DFT results

| Formula | Space group | Theory | Remark | net magnetic moment per f.u. [μ_B] | Maximum local magnetic moment [μ_B] |
|---|---|---|---|---|---|
| MoOCl$_3$ (molybdenum trichloride oxide) | P2$_1$/c | rev-vdW-DF2 | has imaginary modes; open d shells are described poorly without a U; only collinear orders in a small cell were searched | 0.00 | 0.78 |